r2SCAN run on Na₂Ga₂Se₃Te in C2, No. 5 finished: effective mass of electrons = 0.24 m₀
MS1 run on strontium lutetium tungsten oxide (Sr₂LuWO₆) in C2/m, No. 12, +2.25% shear strain between [100] and [010] finished: average DOS within approximately ±0.2 eV of the Fermi level = 0.348 states/eV per atom
LDA (VWN) run on Pb₂MgS₂Se in P3̄m1, No. 164, on the lattice of Pb2CdS2Se finished: calculated electronic band gap = 0.50 eV
r2SCAN run on Ta2O5 in Pmmn, +1.6% biaxial strain in the (100) plane (remark: doubtful: two programs disagree under PBEsol) finished: minimum first-shell distance around O = 1.838 Å